Calculated properties

When one Ne atom in vitreous GeS2 (at one cell's bottleneck, centred 2.5 Å from the nearest atom of the undisturbed glass, closest contact Ne to S 2.80 Å, at the transition state) is calculated with r2SCAN+rVV10 (remark: a learned potential made the glass; the top is approximate, as no saddle converged), the Bader charge of Ne is -0.05 e, the largest displacement of an atom of the glass is 0.35 Å and the strain energy of the glass is 0.15 eV.

We ran r2SCAN+rVV10 on one Ne atom in vitreous Y2Si2O7 (at one cell's bottleneck, in a ring of 3 Y, 2 Si and 5 O atoms, centred 1.42 Å from the nearest atom of the undisturbed glass, closest contact Ne to O 2.32 Å, at the transition state) (remark: a learned potential made the glass; bonds of the glass change) and found that its Bader charge of Ne is -0.04 e, its largest displacement of an atom of the glass is 1.12 Å, its strain energy of the glass is 0.73 eV and its strain energy that stays once the gas is removed is 0.12 eV.

We ran r2SCAN+rVV10 on one Ne atom in vitreous LaAlO3 (at one cell's bottleneck, in a ring of 2 Al, 2 La and 4 O atoms, centred 1.35 Å from the nearest atom of the undisturbed glass, closest contact Ne to O 2.32 Å, at the transition state) (remark: a learned potential made the glass; bonds of the glass change; the top is approximate, as no saddle converged) and found that its Bader charge of Ne is -0.06 e, its largest displacement of an atom of the glass is 0.99 Å and its strain energy of the glass is 1.12 eV.

When one Ne atom in vitreous InGaZnO4 (at one cell's bottleneck, in a ring of 2 Ga, 2 In, 1 Zn and 5 O atoms, centred 1.46 Å from the nearest atom of the undisturbed glass, closest contact Ne to O 2.22 Å, at the transition state) is calculated with r2SCAN+rVV10 (remark: a learned potential made the glass; bonds of the glass change; the top is approximate, as no saddle converged), the Bader charge of Ne is -0.06 e, the largest displacement of an atom of the glass is 1.02 Å and the strain energy of the glass is 1.25 eV.